Simulation summary

## bare W(110), H2 adsorbed on a full inhibitor layer of 2,2,6,6-tetramethyl-3,5-heptanedione (enol) (bound by Hthd → C11H19O2* + ½ H2; 1.3 per nm²), 1.48 nm² cell
r2SCAN+rVV10 results
shortest adsorbate–surface H–W distance (H of the adsorbate, W of the surface): 3.56 angstrom
net Bader charge of the adsorbed molecule: -0.02 e